Computed values

Formula	Space group	Case	Method	Remark	Result	experimental value
GaBNP	No. 187	+1% (0001) biaxial strain	r²SCAN+rVV10	-	calculated minimum direct band gap 1.083 eV	-
AuMn	No. 221	-	DFT-PBE	not the ground state	electronic density of states near the Fermi level (within about 0.2 eV) 0.570 states/eV per atom; average band velocity magnitude at EF 6.623 10⁵ m/s; degree of spin polarisation around EF -45.72 %; largest on-site spin moment 3.935 μ_B	AuMn (distorted CsCl type, P4/mmm): ordered moment 3.5 μB (for Mn)
AlNaTe₂	No. 140	-	SCAN	-	effective mass of electrons 0.31 mₑ	-
AsBiSe2Te	R3m	-	r²SCAN+D3(BJ)	-	V/N 27.5 Å³/atom	-
ordered NiGe₀.₅Si₀.₅	No. 11	under 8 GPa pressure	PET-MAD-S 1.6 (machine-learned potential)	-	V/N 12.0 Å³/atom	-
Pb₇S₆Se	No. 12	+2% [001] uniaxial strain	CHGNet 0.3.0 (machine-learned potential)	-	E(ε) − E(0) 0.535 meV atom⁻¹; applied uniaxial stress (σ > 0 for tension) 0.331 GPa	-
ordered Zr₀.₅Hf₀.₅O₂	No. 115	-	MACE-MPA-0+D3(BJ) (machine-learned potential)	-	V/N 11.3 Å³/atom	-
ZnHfP2	R3m	at 1 GPa	DFT-PBE	-	effective mass of electrons 0.85 mₑ	-
B₂NP	No. 156	-	DFT (r2SCAN)	without LO-TO splitting	highest-frequency Γ mode without LO–TO splitting 970 cm^-1	-
Cs2PbGeO4	C2	-	DFT (r2SCAN)	-	calculated E_gap 2.84 eV	-
PbGeS₄	No. 65	-	SevenNet-0 (machine-learned potential)	doubtful: it relaxed to a cell whose proportions differ from the given one's by over 8%; without LO-TO splitting	highest-frequency Γ mode without LO–TO splitting 329 cm^-1	-
Fe₅Mn₃	No. 35	-	MACE-MPA-0 (machine-learned potential)	-	softest optical mode frequency at q = 0 (negative if unstable) 46.68 cm^-1	-